According to r²SCAN+rVV10, monoclinic TaSb2(20-1) covered by tetragonal TaP(001) (remark: the work of separation and contact potential missed their lab checks) has a work of separation of 1.66 J/m² and a contact potential across the interface of -0.45 eV.